formula	symmetry	system	method	remark	vacuum work function [eV]
Pu3Ga	Pm-3m	(311) surface, 6.7 Å film	DFT (PBEsol)	not the ground state	3.12
(0 0 1)-oriented Zr$_{2}$Ag$_{4}$Zn$_{3}$ surface	Fmmm, No. 69	thickness t = 6.7 Å	r2SCAN meta-GGA	-	4.41
(11$\bar{2}$0)-oriented BaPt surface	P6$_{3}$/mmc, No. 194	thickness t = 7.5 Å	HSE06 hybrid DFT	doubtful	2.20
AuCu$_{2}$Sn$_{4}$	-	(0001) thin film, thickness: approx. 9 Å, indexing: ordered cell, substitution: In for outermost Sn	HSEsol	doubtful	3.85
(11$\bar{2}$0)-oriented ordered ScTe$_{0.5}$Se$_{0.5}$ surface	P$\bar{6}$m2, No. 187	thickness t = 9.7 Å	DFT (PBEsol)	-	3.37
Ti$_{2}$WB$_{2}$	-	(100) thin film, thickness: approx. 9 Å, indexing: ordered cell, substitution: Hf for outermost Ti	optB86b-vdW	-	3.89
(1 1 0)-oriented TiNi$_{4}$Al$_{5}$ surface	P4/mmm, No. 123	thickness t = 8.0 Å	HSE06 hybrid DFT	-	4.64
(0 1 0)-oriented FeAuSb$_{4}$ surface	P2$_{1}$/c, No. 14	thickness t = 9.6 Å	r2SCAN meta-GGA	-	4.48
(10$\bar{1}$1)-oriented MgNi$_{2}$In$_{4}$ surface	R$\bar{3}$m, No. 166	thickness t = 11.1 Å	HSE12s	-	3.86
(0 0 1)-oriented AuCu$_{3}$Al$_{2}$ surface	I4$_{1}$/amd, No. 141	thickness t = 17.2 Å	DFT (PBEsol)	-	4.63
(0 1 0)-oriented YIr$_{2}$B$_{2}$ surface	Fddd, No. 70	thickness t = 4.6 Å	mTASK	-	4.01
(1 1 1)-oriented L12 ZrPt$_{3}$ surface	-	thickness t = 9.2 Å	r2SCAN+D3(BJ)	-	5.09